First-principles data

| Crystal | Case | Method | Remark | Stable charge state across the a-InGaZnO4 band gap [e] |
|---|---|---|---|---|
| regular Si atom (as a self-trapping site) near the interface of amorphous SiO2 on amorphous InGaZnO4 | interface 2, depth 0.4 Å into a-SiO2, 4 oxygen neighbors | r²SCAN | one site in one model; shallow levels aren't counted | 0.00 |